Relaxed structures from a DFT study of As on O's site in ZnO (P63mc)

They can include metastable forms and reference structures, such as a clean host or a free molecule. Learned potentials proposed many of the starting structures, and made any amorphous part.

A periodic cell (AsO69Zn70, charge +3), relaxed in HSE06:
140
Lattice="0 11.2078 -5.2115 8.0885 -8.4059 -5.2115 -8.0885 -8.4059 -5.2115" pbc="T T T"
As 1.272 -3.774 -13.965
O -0.042 -9.509 -13.709
Zn 0.097 -1.623 -13.055
Zn -0.121 -7.731 -13.023
Zn -3.198 -1.856 -13.037
Zn 3.263 -1.672 -12.97
Zn -1.925 -4.899 -12.905
Zn 1.292 -5.523 -12.455
O 0.016 -12.957 -11.184
O -1.613 -10.254 -11.065
O 1.631 -10.232 -11.089
O 0.036 -7.452 -11.061
O -1.574 -4.68 -11.054
O -3.193 -1.86 -11.073
O 0.043 -1.895 -11.118
O -4.862 0.96 -11.051
O -3.191 -7.463 -11.049
O 3.236 -7.498 -11.022
O 3.211 -1.877 -11.036
O -1.599 0.925 -11.046
O 1.614 0.946 -11.011
O 4.84 0.931 -11.034
O 1.606 -4.818 -10.752
Zn -1.616 -12.117 -10.45
Zn -4.827 -0.942 -10.456
Zn 6.47 1.849 -10.45
Zn 1.627 -12.084 -10.448
Zn 0.008 -9.357 -10.42
Zn -1.574 -6.561 -10.372
Zn -3.212 -3.702 -10.422
Zn 0.008 -3.714 -10.364
Zn 3.213 -3.732 -10.384
Zn -1.583 -0.942 -10.432
Zn 1.619 -0.911 -10.379
Zn 4.848 -0.94 -10.421
Zn -3.222 1.828 -10.415
Zn 3.233 1.854 -10.363
Zn -6.478 1.746 -10.329
Zn -0.001 1.85 -10.349
Zn 1.661 -6.742 -10.155
O -1.574 -12.142 -8.471
O 1.702 -11.95 -8.473
O 4.813 -6.52 -8.453
O -3.185 -3.761 -8.468
O 6.398 -3.761 -8.515
O -6.425 -3.728 -8.53
O -4.789 -1.033 -8.49
O 4.831 -0.956 -8.452
O -1.596 -0.913 -8.458
O 6.482 1.804 -8.456
O -5.015 4.847 -8.534
O -3.23 -9.353 -8.447
O -0.009 -9.317 -8.449
O 3.279 -9.293 -8.43
O -4.81 -6.523 -8.437
O -1.6 -6.544 -8.42
O -0.005 -3.718 -8.412
O 3.215 -3.732 -8.418
O 1.611 -0.9 -8.405
O -6.479 1.436 -8.404
O -3.27 1.866 -8.435
O -0.006 1.873 -8.367
O 3.228 1.866 -8.376
O -1.707 4.661 -8.426
O 1.578 4.678 -8.428
O 4.882 4.666 -8.445
O 1.608 -6.583 -8.255
Zn -4.829 -4.623 -7.878
Zn -6.437 -1.871 -7.853
Zn -4.834 -10.294 -7.814
Zn -1.611 -10.261 -7.811
Zn 4.862 -10.264 -7.799
Zn 1.642 -10.128 -7.767
Zn -3.198 -7.502 -7.84
Zn -1.596 -4.683 -7.79
Zn 1.606 -4.665 -7.791
Zn 4.819 -4.67 -7.803
Zn -3.175 -1.907 -7.834
Zn -0.001 -1.856 -7.804
Zn 3.215 -1.876 -7.812
Zn 6.408 -1.931 -7.823
Zn -4.755 0.764 -7.773
Zn -1.631 0.936 -7.796
Zn 4.815 0.869 -7.811
Zn -3.299 3.712 -7.824
Zn -0.047 3.76 -7.814
Zn 3.187 3.762 -7.848
Zn -1.614 6.545 -7.842
Zn 1.632 6.558 -7.849
Zn -0.038 -7.497 -7.715
Zn 3.265 -7.474 -7.71
Zn 1.605 0.948 -7.732
Zn 8.009 -6.444 -6.047
O 6.442 -7.5 -5.891
O -4.856 -4.616 -5.896
O -3.221 -1.863 -5.862
O -3.303 3.744 -5.882
O 3.276 3.763 -5.87
O -1.643 6.548 -5.874
O 1.635 6.566 -5.876
O -3.224 -7.507 -5.848
O -0.013 -7.496 -5.758
O 3.246 -7.482 -5.75
O -1.625 -4.689 -5.82
O 1.623 -4.666 -5.812
O 4.875 -4.673 -5.832
O -0.008 -1.876 -5.836
O 3.257 -1.871 -5.838
O -1.634 0.95 -5.798
O -0.019 3.758 -5.815
O 0.004 9.344 -5.84
O 1.615 0.953 -5.68
Zn -4.696 -6.435 -5.384
Zn 1.623 -1.01 -5.253
Zn 3.314 1.919 -5.261
Zn -1.679 4.69 -5.276
Zn 1.64 4.702 -5.29
Zn -0.007 7.438 -5.258
O -6.594 -7.344 -5.2
Zn -1.609 -6.541 -5.185
Zn 1.609 -6.531 -5.202
Zn 4.863 -6.527 -5.213
Zn -3.215 -3.708 -5.226
Zn -0.003 -3.747 -5.212
Zn 3.248 -3.743 -5.212
Zn -4.828 -0.968 -5.189
Zn -1.617 -0.944 -5.227
Zn 4.861 -0.935 -5.21
Zn -3.271 1.891 -5.215
Zn -0.052 1.913 -5.239
O -3.212 -3.707 -3.255
O -1.604 -0.964 -3.251
O 0.002 -3.74 -3.238
O 3.272 -3.744 -3.236
O 1.626 -0.968 -3.237
Zn 1.655 0.916 -3.146
O -0.006 1.88 -3.046
Zn -0.001 3.909 -2.768
Zn -1.736 0.869 -2.706
Zn 0.001 -1.89 -2.605

A periodic cell (AsO69Zn70, charge +2, net moment 1 μB), relaxed in HSE06:
140
Lattice="0 11.2078 -5.2115 8.0885 -8.4059 -5.2115 -8.0885 -8.4059 -5.2115" pbc="T T T"
As 0.287 -3.888 -14.028
O 0.01 -9.364 -13.665
Zn -0.008 -7.517 -12.986
Zn -1.73 -4.894 -13.042
Zn -3.186 -1.889 -13.044
Zn 3.247 -1.86 -12.981
Zn 0.124 -1.635 -13.037
Zn 2.091 -4.975 -12.73
O -0.002 -12.949 -11.206
O 1.623 -10.257 -11.069
O -1.598 -4.697 -11.097
O -3.217 -1.861 -11.069
O 0.024 -1.874 -11.089
O 4.823 0.923 -11.056
O -1.625 -10.257 -11.044
O -3.228 -7.486 -11.039
O -0.005 -7.484 -11.022
O 3.227 -7.49 -11.038
O 3.224 -1.873 -11.016
O -1.63 0.94 -11.023
O 1.6 0.935 -11.015
O -4.901 0.997 -11.028
O 1.675 -4.721 -10.904
Zn 0.012 -3.749 -10.453
Zn -4.837 -0.92 -10.462
Zn -1.617 -12.116 -10.422
Zn 1.62 -12.116 -10.435
Zn 0.003 -9.358 -10.405
Zn -1.613 -6.557 -10.391
Zn -3.202 -3.726 -10.448
Zn -1.603 -0.939 -10.433
Zn 1.624 -0.924 -10.378
Zn 4.852 -0.933 -10.417
Zn 6.444 1.846 -10.441
Zn -3.244 1.865 -10.396
Zn -0.009 1.858 -10.366
Zn 3.224 1.853 -10.384
Zn 1.606 -6.624 -10.324
Zn 3.283 -3.705 -10.333
Zn -6.513 1.822 -10.309
O 1.743 -12.008 -8.468
O -4.844 -6.525 -8.455
O 4.794 -6.505 -8.47
O -3.215 -3.772 -8.474
O -0.004 -3.757 -8.477
O -6.402 -3.705 -8.509
O 6.421 -3.697 -8.49
O -4.813 -0.986 -8.489
O -1.608 -0.949 -8.453
O 6.425 1.693 -8.474
O 4.888 4.635 -8.45
O -1.578 -12.12 -8.443
O -3.248 -9.333 -8.411
O -0.001 -9.343 -8.428
O 3.273 -9.3 -8.438
O -1.64 -6.558 -8.421
O 1.587 -6.563 -8.375
O 3.227 -3.75 -8.385
O 4.825 -0.985 -8.449
O 1.613 -0.929 -8.397
O -6.403 1.75 -8.356
O 3.213 1.845 -8.395
O -3.215 1.851 -8.414
O 0.007 1.859 -8.372
O -1.563 4.677 -8.445
O 1.632 4.675 -8.436
O -4.753 4.647 -8.348
Zn -4.846 -10.291 -7.798
Zn 4.829 -10.321 -7.816
Zn -1.624 -10.249 -7.791
Zn 1.653 -10.178 -7.777
Zn -3.249 -7.476 -7.779
Zn -0.034 -7.491 -7.773
Zn 3.217 -7.46 -7.766
Zn -4.834 -4.658 -7.819
Zn -1.606 -4.687 -7.818
Zn 1.6 -4.683 -7.805
Zn 4.858 -4.662 -7.792
Zn -3.212 -1.918 -7.846
Zn -0.003 -1.904 -7.843
Zn 3.225 -1.89 -7.791
Zn -6.445 -1.847 -7.828
Zn 6.462 -1.841 -7.806
Zn -4.761 0.808 -7.787
Zn 4.799 0.848 -7.801
Zn -1.606 0.897 -7.8
Zn -3.102 3.712 -7.794
Zn 0.037 3.743 -7.805
Zn 3.238 3.735 -7.847
Zn -1.601 6.549 -7.834
Zn 1.64 6.549 -7.841
Zn 1.609 0.921 -7.741
Zn 7.903 -6.432 -6.183
O 6.362 -7.539 -5.99
O -3.259 -1.901 -5.87
O -0.013 -1.907 -5.867
O 3.265 3.754 -5.87
O -1.614 6.571 -5.86
O 1.624 6.575 -5.865
O -3.325 -7.464 -5.797
O -0.035 -7.492 -5.799
O 3.213 -7.487 -5.796
O -4.883 -4.703 -5.844
O -1.635 -4.689 -5.843
O 1.618 -4.679 -5.825
O 4.88 -4.686 -5.819
O 3.251 -1.887 -5.815
O -1.636 0.914 -5.795
O -3.233 3.739 -5.831
O 0.008 3.756 -5.8
O 0.007 9.372 -5.837
O 1.598 0.934 -5.683
Zn -1.635 -0.998 -5.263
Zn 1.606 -1.031 -5.262
Zn -0.067 1.904 -5.258
Zn 3.298 1.914 -5.262
Zn 1.665 4.713 -5.272
Zn 4.836 -6.552 -5.215
Zn -1.648 -6.547 -5.21
Zn 1.588 -6.546 -5.207
Zn -3.25 -3.755 -5.217
Zn -0.012 -3.77 -5.215
Zn 3.246 -3.763 -5.204
Zn -4.848 -0.956 -5.194
Zn 4.854 -0.94 -5.177
Zn -3.274 1.878 -5.227
Zn -1.634 4.718 -5.247
Zn 0.003 7.48 -5.216
O -6.816 -7.278 -5.091
Zn -4.853 -6.485 -5.093
O -1.626 -1.021 -3.288
O -3.232 -3.767 -3.245
O 0.018 -3.739 -3.243
O 3.278 -3.743 -3.223
O 1.61 -0.972 -3.243
Zn 1.629 0.912 -3.174
O -0.039 1.881 -3.072
Zn -1.799 0.81 -2.777
Zn 0.013 3.943 -2.781
Zn -0.009 -1.894 -2.599

A periodic cell (AsO69Zn70, charge +1), relaxed in HSE06:
140
Lattice="0 11.2078 -5.2115 8.0885 -8.4059 -5.2115 -8.0885 -8.4059 -5.2115" pbc="T T T"
O 0.017 -9.336 -13.658
O 0.021 -3.714 -13.7
Zn 1.632 -4.671 -13.067
Zn 0.03 -7.47 -13.032
Zn -1.589 -4.667 -13.041
Zn -3.225 -1.879 -13.038
Zn -0.001 -1.849 -13.017
Zn 3.235 -1.787 -12.943
O -0.038 -12.906 -11.069
O -3.221 -7.473 -11.074
O -0.002 -7.461 -11.058
O 3.206 -7.47 -11.059
O -1.613 -4.695 -11.067
O 1.617 -4.676 -11.092
O -3.2 -1.94 -11.066
O -4.732 0.787 -11.096
O 1.623 -10.254 -11.045
O -1.625 -10.212 -11.047
O 0.013 -1.881 -11.046
O 3.243 -1.848 -10.988
O -1.596 0.93 -11.048
O 1.641 0.936 -10.996
O 4.88 0.977 -11.011
Zn 3.229 -3.745 -10.451
Zn -1.62 -0.949 -10.461
Zn -6.349 1.626 -10.454
Zn -0.113 -14.727 -10.434
Zn -1.675 -12.058 -10.415
Zn 1.613 -12.096 -10.37
Zn 0.01 -9.326 -10.416
Zn -1.607 -6.544 -10.41
Zn 1.608 -6.527 -10.422
Zn -3.213 -3.779 -10.403
Zn 0.004 -3.756 -10.448
Zn -4.808 -1.044 -10.417
Zn 1.608 -0.939 -10.399
Zn 4.874 -0.905 -10.429
Zn -3.223 1.839 -10.412
Zn 0.007 1.863 -10.417
Zn 3.251 1.869 -10.364
Zn 6.534 1.896 -10.441
O -0.031 -3.784 -8.473
O 3.225 -3.758 -8.474
O -1.651 -0.971 -8.485
O 4.875 -0.933 -8.458
O -6.448 1.869 -8.51
O 6.516 1.88 -8.467
O 1.623 4.684 -8.482
O 4.891 4.664 -8.475
O -1.62 -12.13 -8.439
O 1.618 -12.12 -8.402
O -3.259 -9.321 -8.441
O -0.004 -9.339 -8.435
O 3.233 -9.34 -8.428
O -1.699 -6.566 -8.429
O 1.595 -6.546 -8.446
O 4.824 -6.548 -8.435
O -6.461 -3.765 -8.435
O -3.292 -3.812 -8.424
O 6.464 -3.717 -8.444
O -4.858 -0.96 -8.447
O 1.601 -0.958 -8.401
O -3.259 1.862 -8.447
O -0.022 1.866 -8.415
O -1.625 4.677 -8.437
O 3.225 1.859 -8.321
O -4.794 4.712 -8.303
Zn -4.855 -10.311 -7.852
Zn -0.051 -1.919 -7.88
Zn 3.272 -1.896 -7.886
Zn -1.66 0.886 -7.872
Zn 1.563 0.899 -7.86
Zn 4.933 0.916 -7.877
Zn 0.015 3.767 -7.858
Zn 3.25 3.81 -7.882
Zn -1.623 -10.266 -7.815
Zn 1.614 -10.248 -7.776
Zn 4.857 -10.234 -7.781
Zn -0.024 -7.472 -7.832
Zn 3.21 -7.476 -7.804
Zn -1.637 -4.693 -7.804
Zn 1.609 -4.674 -7.841
Zn 4.85 -4.67 -7.841
Zn -6.475 -1.879 -7.804
Zn -3.252 -1.907 -7.823
Zn 6.489 -1.859 -7.806
Zn -4.855 0.905 -7.812
Zn -1.613 6.541 -7.803
Zn 1.623 6.544 -7.824
Zn -3.241 -7.523 -7.716
O -5.198 -6.735 -7.696
Zn -4.899 -4.645 -7.696
Zn -3.18 3.687 -7.746
As -6.193 -7.331 -6.203
O 0.05 -7.489 -5.852
O 6.509 -7.441 -5.857
O 1.619 -4.664 -5.865
O 4.871 -4.675 -5.861
O -0.068 -1.915 -5.904
O 3.295 -1.911 -5.905
O -3.236 -1.818 -5.852
O -1.689 0.918 -5.898
O -0.007 3.815 -5.888
O 3.227 3.766 -5.868
O 0.036 9.319 -5.863
O -3.127 -7.468 -5.755
O 3.257 -7.491 -5.819
O -1.628 -4.675 -5.827
O -3.219 3.723 -5.796
O 1.623 6.528 -5.847
O -1.616 6.559 -5.838
O -4.788 -4.56 -5.735
O 1.571 0.911 -5.695
Zn 3.244 1.884 -5.735
Zn 1.616 -1.144 -5.408
Zn -0.183 1.98 -5.384
Zn -1.488 -6.524 -5.187
Zn 1.651 -6.526 -5.246
Zn 4.866 -6.534 -5.24
Zn 0.004 -3.762 -5.216
Zn 3.252 -3.772 -5.234
Zn -3.148 -3.617 -5.156
Zn -4.861 -0.92 -5.195
Zn -1.615 -0.916 -5.215
Zn 4.841 -0.923 -5.207
Zn -3.283 1.853 -5.192
Zn -1.632 4.711 -5.196
Zn 1.613 4.679 -5.198
Zn 0.008 7.45 -5.207
Zn -4.369 -6.252 -4.923
Zn 1.446 0.827 -3.586
O 1.612 -1.071 -3.406
O -0.109 1.927 -3.386
O 3.248 -3.769 -3.264
O -0.002 -3.758 -3.246
O -3.224 -3.705 -3.189
O -1.604 -0.925 -3.237
Zn -0.006 -1.895 -2.629
Zn -1.638 0.942 -2.622
Zn -0.017 3.747 -2.613

A periodic cell (AsO69Zn70, charge +2, net moment 3 μB), relaxed in HSE06:
140
Lattice="0 11.2078 -5.2115 8.0885 -8.4059 -5.2115 -8.0885 -8.4059 -5.2115" pbc="T T T"
O -0.001 -9.342 -13.658
O -0.001 -3.738 -13.679
Zn -0.001 -7.479 -13
Zn -1.605 -4.672 -13.019
Zn 1.603 -4.673 -13.019
Zn -3.23 -1.886 -13.012
Zn -0.001 -1.88 -13.031
Zn 3.228 -1.886 -13.011
O -0.001 -1.881 -11.061
O -4.866 0.937 -11.069
O 4.863 0.937 -11.068
O -0.001 -13.046 -10.998
O -1.612 -10.278 -11.048
O 1.609 -10.278 -11.048
O -3.229 -7.476 -11.036
O -0.001 -7.488 -11.035
O 3.226 -7.476 -11.035
O -1.619 -4.674 -11.048
O 1.617 -4.674 -11.047
O -3.247 -1.877 -11.045
O 3.244 -1.877 -11.044
O -1.615 0.939 -10.997
O 1.612 0.939 -10.997
Zn -0.001 -14.945 -10.431
Zn -1.656 -12.119 -10.363
Zn 1.654 -12.119 -10.362
Zn -0.001 -9.343 -10.392
Zn -1.606 -6.536 -10.422
Zn 1.604 -6.536 -10.422
Zn -3.235 -3.745 -10.425
Zn -0.001 -3.742 -10.423
Zn 3.233 -3.745 -10.425
Zn -1.618 -0.962 -10.448
Zn 1.616 -0.962 -10.448
Zn -4.849 -0.931 -10.425
Zn 4.847 -0.931 -10.426
Zn -6.479 1.821 -10.375
Zn 6.477 1.822 -10.375
Zn -3.258 1.88 -10.446
Zn -0.001 1.867 -10.373
Zn 3.256 1.88 -10.446
O -4.815 -6.541 -8.455
O 4.812 -6.542 -8.454
O -6.445 -3.678 -8.451
O -0.001 -3.735 -8.451
O 6.443 -3.679 -8.451
O -1.624 -0.976 -8.468
O 1.621 -0.976 -8.467
O -4.831 -0.906 -8.45
O 4.828 -0.906 -8.45
O -3.271 1.892 -8.469
O 3.269 1.892 -8.468
O -1.653 4.69 -8.476
O 1.65 4.69 -8.475
O -1.622 -12.134 -8.407
O 1.619 -12.134 -8.407
O -3.227 -9.346 -8.431
O -0.002 -9.343 -8.415
O 3.224 -9.346 -8.431
O -1.591 -6.529 -8.443
O 1.588 -6.529 -8.443
O -3.248 -3.75 -8.448
O 3.246 -3.75 -8.448
O -6.483 1.862 -8.422
O 6.48 1.862 -8.422
O -4.865 4.662 -8.424
O 4.863 4.662 -8.425
O -0.001 1.867 -8.305
Zn -1.719 0.874 -7.942
Zn 1.716 0.874 -7.941
Zn -0.001 3.849 -7.944
Zn 4.8 -10.35 -7.827
Zn -4.804 -10.35 -7.827
Zn -1.607 -10.272 -7.773
Zn 1.604 -10.272 -7.773
Zn -3.161 -7.476 -7.83
Zn -0.001 -7.478 -7.79
Zn 3.158 -7.477 -7.829
Zn -4.85 -4.667 -7.807
Zn -1.614 -4.659 -7.831
Zn 1.611 -4.659 -7.831
Zn 4.848 -4.668 -7.806
Zn -3.245 -1.89 -7.822
Zn -0.001 -1.88 -7.823
Zn 3.242 -1.89 -7.822
Zn -6.436 -1.783 -7.806
Zn 6.434 -1.783 -7.806
Zn -4.862 0.95 -7.797
Zn 4.86 0.95 -7.797
Zn -3.242 3.744 -7.81
Zn 3.239 3.744 -7.81
Zn -1.624 6.551 -7.825
Zn 1.622 6.551 -7.824
Zn -6.102 -7.704 -7.66
Zn 6.103 -7.704 -7.662
Zn -0.002 1.871 -6
O -3.253 -7.464 -5.86
O 3.251 -7.464 -5.859
O -1.62 -4.662 -5.854
O 1.617 -4.663 -5.854
O -1.665 0.903 -5.918
O 1.662 0.904 -5.917
O -0.001 3.798 -5.92
O -6.454 -7.492 -5.798
O -0.001 -7.484 -5.797
O 6.452 -7.492 -5.799
O -4.871 -4.676 -5.839
O 4.868 -4.676 -5.839
O -3.253 -1.874 -5.843
O -0.001 -1.863 -5.841
O 3.25 -1.874 -5.843
O -3.224 3.73 -5.833
O 3.222 3.731 -5.833
O -1.621 6.55 -5.846
O 1.619 6.55 -5.846
O -0.001 9.341 -5.845
Zn -4.83 -6.517 -5.165
Zn -1.635 -6.523 -5.243
Zn 1.632 -6.523 -5.243
Zn 4.828 -6.517 -5.166
Zn -3.237 -3.743 -5.231
Zn -0.001 -3.739 -5.223
Zn 3.234 -3.744 -5.231
Zn -1.629 -0.955 -5.243
Zn 1.625 -0.955 -5.243
Zn -4.861 -0.936 -5.203
Zn 4.858 -0.936 -5.203
Zn -3.248 1.868 -5.233
Zn 3.245 1.868 -5.234
Zn -1.628 4.69 -5.232
Zn 1.625 4.69 -5.232
Zn -0.001 7.468 -5.217
As -0.001 1.889 -3.455
O -3.254 -3.771 -3.255
O 3.251 -3.771 -3.255
O -1.648 -0.994 -3.251
O 1.644 -0.993 -3.251
O -0.001 -3.741 -3.243
Zn -0.002 -1.891 -2.603
Zn 0 4.181 -2.439

A periodic cell (AsO69Zn70, net moment 1 μB), relaxed in HSE06:
140
Lattice="0 11.2078 -5.2115 8.0885 -8.4059 -5.2115 -8.0885 -8.4059 -5.2115" pbc="T T T"
O -0.001 -9.31 -13.651
O 0.001 -3.742 -13.707
Zn 1.608 -4.665 -13.052
Zn 0.004 -1.883 -13.077
Zn -0.004 -7.461 -12.993
Zn -1.601 -4.661 -13.043
Zn -3.232 -1.898 -13.013
Zn 3.236 -1.892 -13.007
O -1.622 -4.664 -11.06
O 1.621 -4.662 -11.064
O 0.004 -1.881 -11.093
O -4.848 0.909 -11.053
O 4.859 0.927 -11.058
O -1.628 -10.24 -11.029
O 1.624 -10.245 -11.033
O -3.255 -7.455 -11.03
O -0.007 -7.467 -11.024
O 3.239 -7.46 -11.028
O -3.247 -1.893 -11.045
O 3.249 -1.88 -11.038
O -1.62 0.928 -11.038
O 1.626 0.932 -11.041
O -0.002 -12.984 -10.926
Zn 0.021 -14.927 -10.512
Zn -1.615 -0.965 -10.47
Zn 1.615 -0.956 -10.46
Zn -3.249 1.878 -10.454
Zn -1.659 -12.101 -10.378
Zn 1.66 -12.106 -10.381
Zn -0.001 -9.332 -10.403
Zn -1.629 -6.526 -10.43
Zn 1.616 -6.523 -10.437
Zn -3.253 -3.761 -10.419
Zn 3.25 -3.753 -10.425
Zn 0.001 -3.735 -10.438
Zn -4.85 -0.953 -10.411
Zn 4.855 -0.94 -10.411
Zn -6.462 1.802 -10.359
Zn 6.478 1.821 -10.371
Zn 0.003 1.869 -10.446
Zn 3.25 1.88 -10.447
O -1.606 -6.527 -8.453
O 1.597 -6.523 -8.457
O -0.002 -3.735 -8.462
O -1.619 -0.984 -8.498
O 1.614 -0.968 -8.487
O -3.255 1.897 -8.486
O -0.005 1.864 -8.461
O 3.24 1.896 -8.479
O -1.636 4.684 -8.49
O 1.64 4.685 -8.49
O -1.633 -12.138 -8.408
O 1.638 -12.136 -8.41
O -3.224 -9.347 -8.435
O 0.004 -9.338 -8.426
O 3.234 -9.344 -8.437
O -4.833 -6.566 -8.433
O 4.819 -6.556 -8.44
O -3.258 -3.759 -8.443
O 3.25 -3.749 -8.446
O -6.432 -3.619 -8.438
O 6.416 -3.595 -8.435
O -4.819 -0.895 -8.438
O 4.813 -0.88 -8.44
O -6.47 1.851 -8.395
O 6.467 1.862 -8.411
O -4.839 4.659 -8.408
O 4.848 4.652 -8.425
Zn -1.66 0.894 -7.965
Zn 1.645 0.905 -7.93
Zn 0.002 3.775 -7.935
Zn -4.792 -10.363 -7.815
Zn 4.799 -10.365 -7.818
Zn -1.609 -10.273 -7.803
Zn 1.615 -10.272 -7.805
Zn -3.197 -7.473 -7.832
Zn -0.004 -7.464 -7.826
Zn 3.176 -7.471 -7.834
Zn -4.893 -4.685 -7.817
Zn -1.62 -4.658 -7.834
Zn 1.617 -4.653 -7.835
Zn 4.887 -4.667 -7.822
Zn -3.235 -1.89 -7.827
Zn 0 -1.871 -7.825
Zn 3.231 -1.879 -7.826
Zn -6.442 -1.775 -7.799
Zn 6.435 -1.758 -7.794
Zn -4.828 0.958 -7.79
Zn 4.825 0.97 -7.791
Zn -3.212 3.737 -7.799
Zn 3.217 3.74 -7.801
Zn -1.612 6.531 -7.816
Zn 1.616 6.535 -7.818
Zn 6.174 -7.717 -7.673
O -1.704 0.873 -6.007
O 1.646 0.902 -5.966
O -0.003 3.806 -5.979
O -3.226 -7.466 -5.86
O 3.242 -7.464 -5.863
O -1.609 -4.659 -5.858
O 1.614 -4.657 -5.86
O 0.007 -7.469 -5.847
O 6.433 -7.505 -5.768
O -4.858 -4.677 -5.835
O 4.859 -4.67 -5.841
O -3.243 -1.881 -5.848
O 0.002 -1.86 -5.847
O 3.235 -1.868 -5.848
O -3.208 3.728 -5.822
O 3.206 3.726 -5.824
O -1.62 6.546 -5.841
O 1.618 6.542 -5.842
O 0.003 9.337 -5.838
O -6.403 -7.527 -5.702
Zn -0.053 1.859 -5.613
Zn -4.81 -6.524 -5.163
Zn -1.616 -6.524 -5.246
Zn 1.628 -6.521 -5.246
Zn 4.828 -6.516 -5.175
Zn -3.231 -3.745 -5.23
Zn 0.002 -3.726 -5.214
Zn 3.231 -3.733 -5.231
Zn -4.835 -0.922 -5.209
Zn -1.621 -0.928 -5.238
Zn 1.615 -0.915 -5.215
Zn 4.83 -0.917 -5.204
Zn -3.201 1.857 -5.218
Zn 3.183 1.855 -5.204
Zn -1.586 4.67 -5.195
Zn 1.584 4.667 -5.203
Zn 0 7.463 -5.212
O -3.246 -3.788 -3.252
O 3.253 -3.792 -3.255
O -1.671 -1.049 -3.253
As 0.004 1.894 -3.285
O 0 -3.747 -3.238
O 1.687 -1.06 -3.241
Zn 0.01 -1.874 -2.611
Zn -0.015 4.053 -2.469
Zn 1.83 0.714 -2.433

A periodic cell (AsO69Zn70, charge -1), relaxed in HSE06:
140
Lattice="0 11.2078 -5.2115 8.0885 -8.4059 -5.2115 -8.0885 -8.4059 -5.2115" pbc="T T T"
O -0.003 -9.384 -13.631
O -0.084 -3.684 -13.533
Zn 1.617 -4.675 -13.192
Zn -0.034 -7.516 -12.987
Zn -1.664 -4.691 -13.002
Zn -3.251 -1.864 -13.027
Zn -0.017 -1.814 -12.998
Zn 3.251 -1.816 -12.998
O -3.22 -7.477 -11.114
O 1.617 -4.675 -11.136
O -3.211 -1.922 -11.056
O -4.799 0.784 -11.05
O 1.617 0.936 -11.052
O -0.09 -12.957 -11.033
O 1.617 -10.292 -11.023
O -1.649 -10.224 -11.041
O -0.012 -7.494 -11.015
O 3.246 -7.494 -11.015
O -1.632 -4.703 -11.031
O 3.238 -1.85 -11.024
O -0.004 -1.85 -11.023
O -1.637 0.947 -11.042
O 4.87 0.946 -11.042
Zn 1.618 -6.524 -10.48
Zn 0.009 -3.752 -10.495
Zn 3.225 -3.753 -10.495
Zn -0.01 1.874 -10.454
Zn 3.244 1.874 -10.454
Zn 1.617 -12.194 -10.422
Zn -1.696 -12.07 -10.402
Zn 0.001 -9.363 -10.409
Zn -1.628 -6.563 -10.407
Zn -3.235 -3.771 -10.403
Zn -4.828 -1.041 -10.395
Zn -1.638 -0.923 -10.443
Zn 1.617 -0.928 -10.426
Zn 4.872 -0.925 -10.444
Zn -3.293 1.893 -10.442
Zn 6.526 1.892 -10.442
Zn -0.239 -14.803 -10.305
Zn -6.473 1.571 -10.309
O -4.79 -6.495 -8.608
O 1.618 -6.534 -8.484
O 0 -3.751 -8.5
O 3.235 -3.751 -8.499
O -1.632 -0.941 -8.47
O 4.867 -0.942 -8.47
O -3.25 1.864 -8.456
O -0.004 1.877 -8.47
O 3.238 1.877 -8.469
O 6.484 1.864 -8.456
O -1.601 4.68 -8.457
O 1.617 4.693 -8.48
O 4.835 4.681 -8.457
O -1.647 -12.107 -8.424
O 1.617 -12.138 -8.434
O -3.272 -9.319 -8.443
O -0.01 -9.348 -8.43
O 3.244 -9.348 -8.43
O -1.623 -6.546 -8.438
O 4.859 -6.546 -8.437
O -6.471 -3.77 -8.425
O -3.235 -3.747 -8.434
O 6.47 -3.748 -8.433
O -4.852 -0.978 -8.42
O 1.617 -0.938 -8.449
O -6.472 1.763 -8.325
O -4.772 4.721 -8.325
Zn 1.617 -4.668 -7.86
Zn -0.016 -1.889 -7.883
Zn 3.251 -1.889 -7.883
Zn -1.628 0.927 -7.873
Zn 1.617 0.938 -7.873
Zn 4.862 0.926 -7.874
Zn 0.013 3.751 -7.854
Zn 3.22 3.752 -7.854
Zn -4.896 -10.256 -7.803
Zn 1.617 -10.27 -7.821
Zn -1.656 -10.237 -7.805
Zn 4.89 -10.238 -7.805
Zn 0.005 -7.466 -7.848
Zn 3.23 -7.466 -7.848
Zn -3.279 -7.446 -7.8
Zn -4.851 -4.714 -7.788
Zn -1.608 -4.675 -7.833
Zn 4.843 -4.676 -7.833
Zn -6.471 -1.906 -7.786
Zn -3.223 -1.89 -7.8
Zn 6.458 -1.891 -7.8
Zn -4.82 0.891 -7.776
Zn -3.191 3.716 -7.792
Zn -1.603 6.542 -7.816
Zn 1.617 6.547 -7.806
As -6.472 -7.484 -5.863
O 0.041 -7.474 -5.869
O 3.193 -7.474 -5.869
O 1.617 -4.649 -5.878
O -0.023 -1.874 -5.909
O 3.257 -1.874 -5.909
O -1.633 0.93 -5.902
O 1.617 0.94 -5.893
O 0.004 3.761 -5.888
O 3.231 3.762 -5.889
O -3.102 -7.456 -5.839
O 6.336 -7.457 -5.837
O -1.583 -4.647 -5.849
O 4.818 -4.647 -5.849
O -4.763 -4.55 -5.823
O -3.204 -1.817 -5.829
O -3.222 3.703 -5.82
O -1.644 6.482 -5.845
O 1.617 6.492 -5.829
O -0.056 9.189 -5.839
Zn 1.617 -0.963 -5.355
Zn -0.027 1.886 -5.336
Zn 3.263 1.886 -5.34
Zn -1.53 -6.51 -5.221
Zn 1.617 -6.507 -5.241
Zn 4.765 -6.51 -5.22
Zn -3.157 -3.664 -5.19
Zn 0.022 -3.709 -5.213
Zn 3.213 -3.709 -5.213
Zn -4.855 -0.957 -5.197
Zn -1.582 -0.903 -5.207
Zn 4.817 -0.904 -5.208
Zn -3.226 1.843 -5.195
Zn -1.619 4.634 -5.191
Zn 1.617 4.632 -5.187
Zn -0.027 7.363 -5.184
Zn -4.615 -6.396 -5.098
O 1.618 -1.011 -3.408
O -0.06 1.908 -3.393
O -3.207 -3.702 -3.213
O 0.008 -3.733 -3.242
O 3.227 -3.734 -3.242
O -1.582 -0.913 -3.231
Zn 1.622 0.931 -2.946
Zn 0.043 -1.849 -2.591
Zn -1.574 0.96 -2.587
Zn -0.002 3.69 -2.575
